DFT results

| Formula | Space group | Theory | Mean distance from I to its nearest neighbour [Å] | Mean distance from Cl to its nearest neighbour [Å] |
|---|---|---|---|---|
| CsHgBrICl | P2<sub>1</sub>/m | r²SCAN | 2.757 | 2.490 |